Simulation summary

With PET-MAD-S 1.6 (machine-learned potential), we obtain for tetragonal Ba1 In1 P2 Rb1 (space group P4̄m2) a volume of 40.9 Å³ per atom.